ClMoO5PRb(1 0 0) surface (P4/nmm, #129), film thickness 12.9 Å
functional: SOGGA
magnetic moment: 0.1 μB per atom

FeZn intermetallic (P4/mmm, #123), (1 1 0) facet, film thickness 7.1 Å
functional: r2SCAN+rVV10
magnetic moment: 1.3 μB per atom